Calculated properties

Crystal, Space group, Case, Theory, Remark, E_surf [J m⁻²]
NbZr4C4, I4/m, "(001) face, 9.3 Å film", r²SCAN+SOC, doubtful: it includes the strain energy of another functional's geometry, 1.71
Mg2CaAsSb, P3m1, "(11-20) face, 6.7 Å film", HSE, -, 0.76
PtRh2Ru, I4/mmm, "(100) face, 7.6 Å film", r²SCAN+SOC, doubtful: it includes the strain energy of another functional's geometry, 2.75
MoVAs4, Cm, "(010) face, 4.9 Å film", r²SCAN+SOC, doubtful: it includes the strain energy of another functional's geometry, 1.53
CdHg2Zn2Se5, R3m, "(11-20) surface, 4.2 Å film", HSE, -, 0.17
V3Ru4Zn, R-3m, "(11-20) surface, 4.2 Å film", PET-OMat-S (machine-learned potential), -, 2.26
IrTi2Ge2, P4/mnc, "(100) face, 6.4 Å film", HSE, doubtful: it includes the strain energy of another functional's geometry, 1.59
Ga3In2P4As, Imm2, "(100) face, 6.0 Å film", r²SCAN, doubtful: it includes the strain energy of another functional's geometry, 0.82
ZrCr6Ge6, P6/mmm, "(10-11) surface, 7.6 Å film", r²SCAN+rVV10, doubtful: it includes the strain energy of another functional's geometry, 1.59
CdScCsCl6, P312, "(11-20) face, 10.0 Å film", MS-PBEl, doubtful: it includes the strain energy of another functional's geometry, 0.13
Al3PdZr2, P6_3/mmc, "(10-10) face, 13.9 Å film", r²SCAN, -, 1.75
Be2SrPAs, I4mm, "(100) face, 3.7 Å film", HSE03, doubtful: it includes the strain energy of another functional's geometry, 0.57
double perovskite ReInSr2O6, -, "(010) face, 8.6 Å film", HSE, -, 1.23
GaNi2P, P2_1/c, "(010) face, 8.4 Å film", r²SCAN, -, 1.39
SnNi2Ce2, Immm, "(010) face, 5.8 Å film", GGA-PBEsol, -, 1.28
BaZnGa, Pnma, "(010) surface, 7.3 Å film", vdW-DF2, doubtful: it includes the strain energy of another functional's geometry, 0.37
SrHN, I4mm, "(110) surface, 13.2 Å film", r²SCAN+SOC, -, 0.28
Co2Mo, Cmcm, "(001) face, 4.1 Å film", WC, doubtful: it includes the strain energy of another functional's geometry, 2.98
MoTiC2, R-3m, "(10-10) face, 5.3 Å film", PET-OMat-S (machine-learned potential), -, 2.95
Y3CuAl3Si2, P-62m, "(10-10) surface, 11.9 Å film", PET-OMAD-S (machine-learned potential), -, 1.29
VCu2, P6/mmm, "(10-10) surface, 7.2 Å film", WC, doubtful: it includes the strain energy of another functional's geometry, 2.58
CdBaOS, P6_3mc, "(11-20) face, 8.3 Å film", PBEsol+D3, doubtful: it includes the strain energy of another functional's geometry, 0.80
Pt6Ba2SiAs, R-3m, "(11-20) face, 13.4 Å film", HISS, doubtful: it includes the strain energy of another functional's geometry, 0.89
ordered AlP0.4Sb0.6, R3m, "(11-20) face, 4.2 Å film", r²SCAN, -, 0.52